CdZnSe2 (R3m) | r2SCAN+D4 | volume per atom: 25.4 A^3/atom